compound	case	theory	remark	quadrupole coupling C_Q of ¹⁷O [MHz]
low-density amorphous InGaZnO4 (4.75 g/cm³)	O atom (bonded to 1 In, 1 Ga and 1 Zn at 1.83 to 2.06 Å), defect-free, melt-quenched sample 7	r²SCAN with semicore states	such values missed their lab check; a learned potential made the glass; the sign means little, as η is near 1	5.40